Simulation summary

compound, symmetry, system, functional, average volume per atom [Å3/atom]
SrHF, F-43m, +0.75% biaxial strain parallel to (001), PET-OMAD-S+D3(BJ) (machine-learned potential), 16
BaMoSb2, I4/mmm, -, SevenNet-l3i5 (machine-learned potential), 31